{"compound": "formation of [BiCl3(H2O)3] from [BiCl2(H2O)6]⁺ and Cl⁻ in aqueous solution with release of 3 H2O", "method": "PBE0-D3(BJ)/SMD//B3LYP-D4 with 12 explicit outer waters", "remark": "the same calculation in ωB97M-V/SMD missed its lab check; the method's mean absolute error on like measurements is 2.2 log units", "log10 of the association constant at 25 °C": 5.0}
{"compound": "the aqueous equilibrium [Al(H2O)6]³⁺ + C2H4NO2⁻ ⇌ [Al(C2H5NO2)(OH)(H2O)4]²⁺ + H2O", "system": "ligand, in any protonation state: glycinate", "method": "PBE0-D3(BJ)/SMD//B3LYP-D4 with 12 explicit outer waters", "remark": "the same calculation in ωB97M-V/SMD missed its lab check; the method's mean absolute error on like measurements is 2.2 log units", "log10 of the association constant at 25 °C": 6.9}
{"compound": "the aqueous equilibrium [GaF(H2O)5]²⁺ + F⁻ ⇌ [GaF2(H2O)4]⁺ + H2O", "method": "DLPNO-CCSD(T)/CBS//B3LYP-D4 plus ωB97M-V/SMD solvation with no outer waters", "remark": "the same calculation in ωB97M-V/SMD missed its lab check; the method's mean absolute error on like measurements is 9.5 log units", "log10 of the association constant at 25 °C": 24.6}
{"compound": "the aqueous equilibrium [Zn(C2H3O2)(H2O)5]⁺ + C2H3O2⁻ ⇌ [Zn(C2H3O2)2(H2O)4] + H2O", "system": "ligand, in any protonation state: acetate", "method": "r2SCAN-D4/SMD//B3LYP-D4 with no outer waters", "remark": "the same calculation in ωB97M-V/SMD missed its lab check; the method's mean absolute error on like measurements is 8.8 log units", "log10 of the association constant at 25 °C": 5.9}
{"compound": "the aqueous equilibrium [Co(H2O)6]²⁺ + Br⁻ ⇌ [CoBr(H2O)5]⁺ + H2O", "method": "PBE0-D3(BJ)/SMD//B3LYP-D4 with no outer waters", "remark": "the same calculation in ωB97M-V/SMD missed its lab check; the method's mean absolute error on like measurements is 8.8 log units", "log10 of the association constant at 25 °C": 5.8}
{"compound": "the aqueous equilibrium [AuBr(H2O)3]²⁺ + Br⁻ ⇌ [AuBr2(H2O)2]⁺ + H2O", "method": "ωB97M-V/SMD//B3LYP-D4 with 12 explicit outer waters", "remark": "this method missed its lab check; the method's mean absolute error on like measurements is 1.8 log units", "log10 of the association constant at 25 °C": 7.8, "ΔrG° at 25 °C [kJ/mol]": -44.8}
{"compound": "the aqueous equilibrium [Ru(H2O)6]³⁺ + C4H13N3 ⇌ [Ru(C4H13N3)(H2O)3]³⁺ + 3 H2O", "system": "ligand, in any protonation state: diethylenetriamine", "method": "ωB97M-V/SMD//B3LYP-D4 with no outer waters", "remark": "this method missed its lab check; the method's mean absolute error on like measurements is 8.1 log units", "log10 of the association constant at 25 °C": 43.0, "ΔrG° at 25 °C [kJ/mol]": -245.5}
{"compound": "the aqueous equilibrium [Cu(H2O)6]²⁺ + C2H2N3⁻ ⇌ [Cu(C2H2N3)(H2O)4]⁺ + 2 H2O", "system": "ligand, in any protonation state: 1,2,3-triazole", "method": "ωB97M-V/SMD//B3LYP-D4 with 12 explicit outer waters", "remark": "this method missed its lab check; the method's mean absolute error on like measurements is 1.8 log units", "log10 of the association constant at 25 °C": 7.9, "ΔrG° at 25 °C [kJ/mol]": -45.3}